First-principles data

## 4H-silicon carbide in P6$_3$mc, no. 186, Ti$_\text{Si}$-Cl$_\text{C}$ pair, 4H polytype, charge -1, spin 1, on the quasi-cubic site of C and the quasi-cubic site of Si, about Cs symmetry, nucleus: C with 3 Si at 1.81 to 1.82 Å and 1 Ti at 2.05 Å, 2.05 Å from the atom with the most spin, mean of 3 alike
PBEsol on HSE06 geometries results
isotropic ¹³C hyperfine coupling constant: -4.70 MHz
dipolar part of the ¹³C hyperfine interaction, (A∥ − A$_{iso}$)/2: 1.56 MHz
spin density integrated over the atom's Voronoi cell: 0.041 electrons

## carbon (C) in Fd$\bar{3}$m, no. 227, Li$_\text{C}$ defect, charge -2, spin 1/2, about C3v symmetry, nucleus: C with 3 C at 1.49 Å and 1 Li at 1.86 Å, with the most spin
PBEsol on HSE06 geometries results
isotropic ¹³C hyperfine coupling constant: 120 MHz
dipolar part of the ¹³C hyperfine interaction, (A∥ − A$_{iso}$)/2: 41.7 MHz
spin density integrated over the atom's Voronoi cell: 0.353 electrons